According to DFT (r2SCAN), PtNi5 (P-6m2) (under biaxial strain of +1.5% in the (0001) plane) has an average DOS within approximately ±0.2 eV of the Fermi level of 1.151 states/eV per atom and a spin polarisation near the Fermi level of -72.89 %.